Simulation summary

amorphous mixed oxide of indium, gallium and zinc in the atomic proportions 1:4:1, O atom (bonded to 1 In and 2 Ga; 3.93 Å from the defect) at interstitial H (charge +1; as a hydroxyl; nearest metals Ga at 2.3 Å, Zn at 2.4 Å, Zn at 2.4 Å, Ga at 2.7 Å and Ga at 3.0 Å); LAK on r2SCAN geometries (remark: such values missed their lab check; a learned potential made the glass); quadrupole coupling C_Q of ¹⁷O: 4.49 MHz
clean Ir(111), band of the antisymmetric Mo-Cl stretch of Cl bonded to Ir and Mo (one mode per cell) at the reacting site after the step MoOCl4 → MoOCl3* + Cl*, cell area 1.0 nm²; rev-vdW-DF2 (remark: such values missed their lab check in r2SCAN+rVV10; the product may have lower forms); harmonic wavenumber: 304 cm-1
m-HfO2 (111) slab in vacuum (P21/c, 6 cation layers), 2 substitutional Y (surface-layer Hf site) and 1 V_O per 49 Å² supercell, clean slab; r2SCAN+rVV10 (remark: not checked against measurements; the k-mesh can miss a band edge); ionisation energy (face near the dopants): 6.67 eV; ionisation energy (far face): 6.98 eV; electron affinity (face near the dopants): 2.35 eV; electron affinity (far face): 2.66 eV; calculated band gap (counting any surface states): 4.32 eV
trigonal divanadium nitride [P-31m, trigonal], dissolved Sb, chemical-potential range limited by precipitation of the pure elements or by vacancies forming spontaneously, without other compounds as competing phases; PBEsol on r2SCAN geometries (remark: not checked against measurements); equilibrium activation energy of diffusion as an interstitial, from its most stable site (V-rich): 4.75 eV; equilibrium activation energy of diffusion as an interstitial, from its most stable site (N-rich): 6.43 eV
cubic zirconium mononitride [Fm-3m, cubic], uniaxial strain ⊥ (111), zero transverse strain; r2SCAN (remark: past the first instability in r2SCAN); volume change (at 18% tensile strain): 18.0 %; volume change (at 21% tensile strain): 21.0 %; volume change (at 24% tensile strain): 24.0 %; volume change (at 27% tensile strain): 27.0 %; volume change (at 30% tensile strain): 30.0 %; volume change (at 33% tensile strain): 33.0 %
aluminum arsenide, substitutional carbon impurity at the arsenic site neighboring the hydrogen interstitial (C_As–H_i), charge 0, C3v symmetry, local vibrational mode: the 2nd highest of 9, 2-fold degenerate; r2SCAN; share of the mode's kinetic energy (on the defect's C): 0.59; share of the mode's kinetic energy (on the defect's H): 0.33; share of the mode's kinetic energy (on an Al 2.02 Å from the defect's C, the highest in share of 3 such): 0.03; share of the mode's kinetic energy (on an Al 2.02 Å from the defect's C, the 2nd highest in share of 3 such): 0.03; share of the mode's kinetic energy (on an Al 2.02 Å from the defect's C, the 3rd highest in share of 3 such): 0.03
zinc-blende SiGe [F-43m], Re on Si's site, an ordered alloy, in its lowest form at each charge; r2SCAN (remark: one charge would lose its carrier to a band; not checked against measurements); transition level above valence band (+1/0): -0.10 eV; pressure coefficient of the transition level's height above the valence band (+1/0): -9 meV/GPa; pressure coefficient of the transition level's depth below the conduction band (+1/0): -8 meV/GPa
H-terminated Si(100)-(2×1) with one H per dimer atom, reaction Si-H* + Zr(NEtMe)4 → Si-NEtMe* + ZrH(NEtMe)3 (ligand's swap with surface hydrogen), 1.18 nm² supercell; r2SCAN+rVV10 (remark: crowded by its periodic images; the saddle covers only part of the step; so low a frequency is only rough); lower bound on the transition state's imaginary frequency: 93 cm-1
amorphous Ga-Zn-O with Ga:Zn = 5:1, O atom (bonded to 3 Ga; 2.57 Å from the defect) at interstitial H (charge -1; as H on metal; nearest metals Ga at 1.5 Å, Ga at 2.5 Å, Ga at 2.8 Å, Ga at 2.9 Å and Ga at 2.9 Å); LAK on r2SCAN geometries (remark: such values missed their lab check; a learned potential made the glass; usually not the lowest form at this charge; includes a lasting rearrangement of the glass); quadrupole coupling C_Q of ¹⁷O: 5.59 MHz
amorphous In-Zn-O with In:Zn = 1:2, H atom (neighbours Zn at 1.78 Å (which has 4 O), In at 1.86 Å (4 O), In at 2.33 Å (5 O); nearest O at 2.43 and 2.45 Å) at an O vacancy with one H 2.9 Å away (charge -1; as H on metal; the missing O was bonded to 1 In and 3 Zn; the metals nearest to the vacant site are Zn at 1.5 Å, Zn at 1.6 Å, Zn at 1.9 Å, In at 2.7 Å and In at 2.9 Å); HSE06 on r2SCAN geometries (remark: such values missed their lab check, which had only other elements; a learned potential made the glass; metals trap two of the electrons, and in HSE06 such forms are almost never as stable as charge +1); quadrupole coupling C_Q of ²H: -0.041 MHz; field-gradient asymmetry η: 0.53
hydroxylated monoclinic HfO2(-111), with 2.3 terminal OH and 2.3 bridging OH per nm², surface Hf atom (bonded to 6 O, and to N of the adsorbate; 1.5 Å below the adsorbate-free surface's top heavy atom; one of 2 alike) beside the adsorbed product of the step O-Hf(NEtMe)3* + O → O-Hf(NEtMe)2(NMeCHMe)* + OH (earlier: Hf(NEtMe)4 binds at O-H and loses NEtMe as HNEtMe), coverage 0.76 per nm²; PBEsol ΔSCF on r2SCAN+rVV10 geometries (remark: its lab check passed, but had no case like this; its calibration, in a metal, may not carry over; the product may have lower forms; less sure, as electrons probably drifted into a level that the hole pulls down; less sure for a transition metal in a compound); core-level Hf 4f7/2 binding energy (from the vacuum level of the adsorbate-free surface, calibrated to one measured line): 21.09 eV
α-PbO2-type TiO2 with 4 P for Ti and 1 Ti vacancy in 16 formula units, energetically preferred among sampled configurations, mechanically free, P1 structure; r2SCAN+rVV10 (remark: not checked against measurements; the α-PbO2-type cell is partly reconstructed; the α-PbO2-type cell's phonons weren't tested); mean bond length of Ti: 1.915 Å; effective coordination number of Ti: 5; mean bond length of P: 1.539 Å; effective coordination number of P: 4
the reaction SiH2Cl2* → SiH2Cl* + Cl* on Ni-terminated δ-Ni2Si(100) (axes b < a < c) precovered with 13.4 Si per nm², 1.05 nm² cell; RPBE//rev-vdW-DF2 (remark: not checked against measurements; the surface itself rearranges); reaction energy (each species adsorbed separately): -1.33 eV
wurtzite GaN with Sr on 25% of the cation sites and Zr on 25% of the cation sites, stress-free, one quasi-random Ga24Sr12Zr12N48 cell, uniform polarization reversal through the layered hexagonal structure; PBEsol (remark: not checked against measurements); switching barrier: 173.5 meV per formula unit; energy of the reversed state relative to the start, with the dopants left in place: -3.0 meV per formula unit; spontaneous polarization (half the charge switched along c): 97.9 μC/cm²
PtSSe (Se-Pt-S upward) on ZrS2, AbC CaB stacked heterobilayer, bottom-up stacking notation, uppercase anions, strained into a commensurate 1×1 cell; HSE06-D3(BJ) on r2SCAN+rVV10 geometries (remark: not checked against measurements); electrostatic potential step (vacuum above minus below): -675.0 mV
MgSiO3 (amorphous), one H2O molecule, at rest in the lowest-energy site of one cell, centered 2.22 Å from the nearest atom of the pristine glass, shortest contact H–O 1.68 Å; r2SCAN+rVV10 (remark: a learned potential made the glass; for the intact gas, which may also react with the glass); Bader charge of the molecule: -0.03 e; longest bond length in the molecule: 0.985 Å; largest displacement of an atom of the glass: 0.20 Å; strain energy of the glass: 0.36 eV